reaction tmeda* → CH3N(CH3)CH2CHN(CH3)CH3* + H* on Ni/Si-terminated NiSi(010) (axes b < a < c), tmeda: tetramethylethylenediamine by RPBE//rev-vdW-DF2 (remark: not checked against measurements) => reaction energy at infinite separation of the adsorbed species -0.55 eV
wet-etch step in which aqueous F⁻ breaks the SiF2-Si bond on a Si(100)-like edge of the H-capped Si10 cage, 3 further explicit waters, etchant at 1 mol/L, associative path by ωB97M-V/C-PCM//B3LYP-D4 (remark: this method missed its lab check) => Gibbs free energy barrier at 25 °C (largest rise from the reactants or any preceding minimum) 42.1 kJ mol⁻¹, log10 of the per-bond transition state theory rate in s⁻¹ at 25 °C in 1 M etchant 5.4
non-crystalline In–Ga–Zn oxide with [In]:[Ga]:[Zn] = 10:1:1, O atom (neighbours Ga at 1.85 Å (which has 4 O), In at 2.04 Å (5 O), In at 2.22 Å (5 O); 2.87 Å from the defect) at an O vacancy (charge +2; the missing O was bonded to 3 In; nearest metals In at 2.3 Å, In at 2.5 Å, In at 3.0 Å, In at 3.2 Å and In at 3.5 Å), 1 eV broadening, energy scale calibrated to ZnO's measured peak by r2SCAN with half a core hole (remark: not checked against measurements; a learned potential made the glass) => O K-edge absorption cross section at the 1st of 2 peaks 0.76 Mb, O K-edge absorption cross section at the 2nd of 2 peaks 0.87 Mb
tetragonal (P42/nmc) ZrO2, clamped to the polar phase's (011) plane at +2% biaxial strain, in its own lowest orientation by r2SCAN+rVV10 => ρ 5.895 g/cm3, effective polar phonon frequency 153 cm^-1
substitutional molybdenum on an titanium site in a-Ti38B25N37, mean over sites by r2SCAN (remark: a learned potential made the glass) => Bader charge on the Mo atom 1.11 e, Bader volume of Mo 13.7 Å3, magnetic moment of Mo 0.0 μB, shortest interatomic distance from Mo 2.07 Å
bare Mo(110), reaction MoOCl4 → MoOCl3* + Cl* at a full inhibitor layer of acetylacetone (enol) (bound by Hacac → C5H7O2* + ½ H2; 3.3 per nm²), 1.54 nm² cell by r2SCAN+rVV10 (remark: not checked against measurements; a product has no bond to the surface, and might desorb) => reaction energy from the separated reactants to the adsorbed products -1.73 eV
freestanding HfO2 membrane with (110) faces and 6 cation layers, derived from the tetragonal P42/nmc polymorph, indexed on a 3.6 × 3.6 × 5.2 Å cell, with 2 HCl taken up on each face per 26 Å² cell by r2SCAN+rVV10 (remark: not checked against measurements; it may have no barrier to the lower form; only metastable) => E_surf (mean of both faces, relative to the crystal and free HCl at 0 K) 0.0 J/m^2, formation energy relative to monoclinic P21/c bulk and gas-phase HCl at 0 K 137.2 meV per cation, energy relative to the most stable structure found for this film 119 meV per cation
H-passivated Si(100)-2×1 with each dimer atom bonded to one H, reaction SiHCl3 → SiHCl2* + Cl* (opening one of the surface's Si-Si bonds), 1.18 nm² cell, gas at 10 Pa by transition-state theory on HSE06-D3(BJ)//r2SCAN+rVV10 (remark: r2SCAN+rVV10 missed its lab check on sticking probabilities; a lower path may exist; with estimated vibrations) => base-10 logarithm of the unimolecular rate constant from the adsorbed state in s⁻¹ at 250 °C -10.9
amorphous In-Ga-Zn oxide (In:Ga:Zn = 3:1:1), O vacancy (charge +1; the missing O was bonded to 3 In; nearest metals In at 2.0 Å, In at 2.1 Å, In at 2.3 Å, In at 3.3 Å and Ga at 3.6 Å) by LAK on r2SCAN geometries (remark: not checked against measurements; a learned potential made the glass; it may ionize in a larger cell; this form is never the stable one in HSE06) => second-moment width √M2 of the full In, Ga and H ESR hyperfine envelope 173.6 mT, square root of the second central moment of the full EPR spectrum due to In, Ga and H hyperfine interactions without the nucleus contributing most 117.4 mT, participation ratio P of the spin distribution (~170-atom cell, whole cell = 1) 0.118
first transition state (TS1) for aqueous Si-Ge scission in the SiGe model cluster Si(GeH3)(OH)2-GeH3 by HF in the presence of H3O⁺, 3 further explicit waters, etchant at 1 mol/L, its parts already together, associative path; at this point: Si-F forms and H transfer by ωB97M-V/SMD//B3LYP-D4 => Si-Ge Wiberg bond order (bond to the leaving group) 0.85, IAO-derived charge of the silicon center 1.17 e, IAO partial charge of the leaving germanium atom 0.10 e, forming-bond Si–F Wiberg index 0.23
amorphous Si3N4 with 4.3 NH2 and 4.3 NH per nm², bis(cyclopentadienyl)ruthenium adsorbed on a full inhibitor layer of acetic acid (bound by AcOH + NH2* → C2H3O2* + NH3; 4.3 per nm²), 1.16 nm² cell, gas at 10 Pa by transition-state theory on HSE06-D3(BJ)//r2SCAN+rVV10 (remark: not checked against measurements; one patch of a glass that a learned potential made; the slab has a lower form; with estimated vibrations) => log10(θ) at adsorption-desorption equilibrium for the intact molecule, 250 °C, reactions ignored -5.4
clean Si(001)-2×1, reaction Si3H8(g) → SiH(SiH3)2* + H* (dissociative adsorption; SiH(SiH3)2 goes to the Ge atom and H to the Si atom) at neighbouring atoms of two dimers in one row (bare Si and bare Ge), 2.36 nm² cell by transition-state theory on rev-vdW-DF2//r2SCAN+rVV10 (remark: r2SCAN+rVV10 missed its lab check on barriers; a state with two lone dangling bonds may have a lower, spin-polarized form) => common logarithm of the rate constant in s⁻¹ for the adsorbed reactant to cross the barrier at 800 °C 10.3, common logarithm of the rate constant in s⁻¹ for the adsorbed reactant to cross the barrier at 1000 °C 10.6
m-Hf0.5Zr0.5O2 (010) slab in vacuum (P21/c, 6 cation layers), Hf and Zr in alternate planes, with 1 × (O replaced by 2 F) on each face per 27 Å² cell by r2SCAN+rVV10 (remark: not checked against measurements) => mean cation q_Bader (cation layer 1 from the higher-E_vac face) 2.68 e, mean cation q_Bader (cation layer 2 from the higher-E_vac face) 2.66 e, mean cation q_Bader (cation layer 3 from the higher-E_vac face) 2.66 e, mean cation q_Bader (cation layer 4 from the higher-E_vac face) 2.66 e, mean cation q_Bader (cation layer 5 from the higher-E_vac face) 2.66 e, mean cation q_Bader (cation layer 6 from the higher-E_vac face) 2.68 e
Al(110) slab, initially bare, with H surface coverage of 2.2 atoms per square nanometre, reaction 1/2 H2(g) → H(surface), 0.90 nm² cell by RPBE//r2SCAN+rVV10 (remark: r2SCAN+rVV10 missed its lab check) => cumulative average reaction energy up to this coverage, starting from zero 0.15 eV, average reaction energy from 1.1 per nm² to this coverage 0.15 eV
second intermediate in the aqueous cleavage of the Ti-O bond of Ti(OH)2F-OTi(OH)3 (a cluster model of TiO2) by F⁻, 3 further explicit waters, etchant at 1 mol/L, a path on which the metal first binds the new group; at this point: with the bond whole and a new group other than water on the metal by B3LYP-D4/C-PCM => Ti-O bond distance (bond to the leaving group) 2.037 Å
zinc-blende ZnTe, rhenium substitutional on zinc by DD-RSH-CAM (remark: spin-orbit coupling matters here, and is left out; less sure for a partly filled d or f shell) => ε(+/0) − Ev 0.83 eV, Ec − ε(+/0) 1.97 eV